monoclinic Sn2Ge3SiN8 (Cm) | GGA-PBEsol | mean electron effective mass 0.18 m_e
monoclinic ZrHfGe2O8 (Cm), keeping the HfZrTi2O8 lattice | GGA-PBE | mean electron effective mass 0.56 m_e
trigonal GaIn3Se3S (P3m1), -0.75% equibiaxial strain in (0001) | PBE+D3(BJ) | mean electron effective mass 0.10 m_e
tetragonal ZrTi2Sr3O9 (P4/mmm) | GGA-PBE | mean electron effective mass 0.66 m_e
cubic Li6AsPO8 (P23) | rSCAN | mean electron effective mass 0.67 m_e
orthorhombic SnTi2Ba3O9 (Cmmm), external pressure of 10 GPa | r²SCAN (remark: doubtful) | mean electron effective mass 1.96 m_e
Al2PAs (P3m1), +2.4% shear strain between [1-100] and [0001] | mBJ (remark: doubtful) | mean electron effective mass 0.35 m_e
ordered Sn0.5Ge0.5Se, 2D form | PBEsol+SOC | mean electron effective mass 0.15 m_e